Computed values

* gaseous Ni(vtms)(CO)3⁻, doublet, rearranged, anion of: tricarbonyl(vinyltrimethylsilane)nickel: ωB97X-D3(BJ) shortest Ni-C distance 1.787 Å